First-principles data

At the r2SCAN level, the (001) surface of CuAlO2 (Pna2_1) (remark: may be polar) shows a γ_surf of 1.26 J/m^2.
According to r2SCAN, Al28SiC20 (C2/m) has a magnetization M of 0.00 Bohr magnetons per atom.
According to r2SCAN, KHf2TiN4 (R-3m) has a formation energy from the elements of -1.61 eV per atom.
According to r2SCAN, ZrSnO4 (P2/c) has a crystallographic density Dx of 6.21 g/cc and an energy of cohesion of 6.15 eV per atom.